First-principles data

Q: What does r²SCAN give for As5Bi3Se12 (space group #6)?
A: The electron effective mass m* is 0.31 m_0.

Q: What does HISS give for Mn3PtS8 (space group R-3m)?
A: The electron effective mass m* is 0.44 m_0.

Task: estimate the HSE06 result for ordered BeAl0.5Ga0.5SiN3 (space group #1).
Answer: electron effective mass m* 0.38 m_0

Task: estimate the r2SCAN+D4+SOC result for a sheet of InGa3Se3S (space group Pm) (2 layers).
Answer: electron effective mass m* 0.18 m_0

Q: What does r²SCAN give for Cd2In2O5 (cadmium indium oxide) (space group #160)?
A: The electron effective mass m* is 0.14 m_0.

Q: What does r2SCAN+D3(BJ) give for BiInSb2Se6 (space group #8)?
A: The electron effective mass m* is 0.24 m_0.

Task: estimate the GGA-PBEsol result for AuKO2Rb4Te (space group #123).
Answer: electron effective mass m* 0.87 m_0

Q: What does GGA-PBEsol give for ordered Cd0.4Zn0.6Se0.4Te0.6 (space group #8)?
A: The electron effective mass m* is 0.07 m_0.

Task: estimate the HSE12s result for O7P2Sr2 (space group #12).
Answer: electron effective mass m* 0.51 m_0

Task: estimate the r2SCAN+D3(BJ)-ATM result for GeS2Se4Sn2 (space group #12) (remark: doubtful).
Answer: electron effective mass m* 0.27 m_0

Task: estimate the r²SCAN result for GeHg2Te4 (space group #42).
Answer: electron effective mass m* 0.09 m_0

Task: estimate the GGA-PBEsol result for Rb3KZnP2 (space group R3m).
Answer: electron effective mass m* 0.26 m_0